Simulation summary

formula & case & functional & remark & result \\
\hline
α-cristobalite SiO2(101) with 4.9 single silanols per nm² & reaction O-H* + BEt3 → O-BEt2* + C2H6 (first ligand exchange), 1.63 nm² cell & HSE06-D3(BJ)//r2SCAN+rVV10 with a CCSD(T) cluster correction & r2SCAN+rVV10 missed its lab check on barriers & energy barrier relative to the adsorbed reactants 1.11 eV; TS energy relative to isolated reactants 0.53 eV; reverse barrier from the adsorbed products 2.50 eV; largest energy rise from any state to any later state along the reaction coordinate, including product desorption 1.11 eV \\
β-Si$_3$N$_4$(0001) surface terminated with 6.0 F and 6.0 NH per nm² & ligand transfer F* + AlCl(CH3)2 → CH3* + AlFCl(CH3), which hands CH3 to a top Si atom (originally bonded to 3 N and 1 F), 1.50 nm² surface cell & ωB97M-V//r2SCAN+rVV10 with a CCSD(T) cluster correction & r2SCAN+rVV10 missed its lab check on barriers; a higher saddle may lie on the way & activation barrier relative to the adsorbed state 1.86 eV; transition state energy with respect to the separated reactants 0.95 eV; reverse barrier from the adsorbed products 1.73 eV; maximum energy climb along the path through desorption, from any state to a later one 1.86 eV \\